When a CoGeNiSi₃(112̄0) slab (R3m) (5.8 Å film) is calculated with GGA-PBE, the γ_surf is 1.35 J m⁻². We ran GGA-PBEsol on the (100) surface plane of SiO₂ (silica) (I4₁/amd) (7.0 Å film) and found that its γ_surf is 1.29 J m⁻². In experiments on SiO2 (phase not stated), the mean surface energy is 0.307 J/m² (silica). When the (0001) surface plane of corundum (alumina) (6.6 Å film) is calculated with PBEsol+D3(BJ) (remark: doubtful: it includes the strain energy of another functional's geometry), the γ_surf is 2.24 J m⁻². Experiment gives Al2O3 (R-3c) a mean surface energy of 1 J/m² (from equilibrium with liquid nickel, sessile drop). When the (110) surface plane of ZnTe (zinc telluride) (F4̄3m) (10.9 Å film) is calculated with rSCAN (remark: doubtful: it includes the strain energy of another functional's geometry), the γ_surf is 0.32 J m⁻². Experiment gives it a surface energy of 0.56 J/m² ((110) face, fracture energy, fracture experiments). We ran SCAN on a MgS₃Zn₂(010) slab (Cm) (5.7 Å film) (remark: doubtful: it includes the strain energy of another functional's geometry) and found that its γ_surf is 0.66 J m⁻². We ran PET-OMAD-S (machine-learned potential) on a MnP-type iridium monosilicide(100) slab (13.9 Å film) and found that its γ_surf is 2.76 J m⁻². We ran PET-MAD-S 1.6 (machine-learned potential) on the (110) surface of zinc-blende CdTe (F-43m) (11.5 Å film) and found that its γ_surf is 0.29 J m⁻². When the (010) surface of Ta2O5 (Pmmn) (13.0 Å film) is calculated with MACE-MPA-0 (machine-learned potential) (remark: doubtful), the γ_surf is 0.69 J m⁻².